A surface O atom (bonded to Si, and to Si of the adsorbate; level with the adsorbate-free surface's top heavy atom; one of 2 alike) beside the adsorbed product of the step O-H* + O-Si(SiCl3)Cl2* → (O)2Si(SiCl3)Cl* + HCl (earlier: Si2Cl6 binds at O-H and loses Cl as HCl; SiCl3 = trichlorosilyl) on OH/H-terminated Si(100)-(2×1) (one of each per dimer, all OH on the same side of the dimer row) (at a coverage of 0.85/nm²) was studied in r2SCAN+rVV10 (remark: the surface is metastable, as it has a lower form; the product may have lower forms), where its bond length O-Si equals 1.67 Å and its bond length O-Si (to the adsorbate) equals 1.63 Å.